Calculated properties

Within r2SCAN+rVV10 with HSE06 band edges, P63/mmc PtSn(10-11) on F-43m GaN(100) (remark: this method failed a lab check: a barrier's change between two metals on one substrate) is found to have a Schottky barrier height for electrons of 1.48 eV and a Schottky barrier height for holes of 1.52 eV.